Computed values

With PET-MAD-S 1.6 (machine-learned potential), we obtain for Ta3NbGa4 (space group Cm) a polycrystalline transverse sound velocity of 2.395 km s⁻¹ and a ΘD (elastic) of 314.4 K.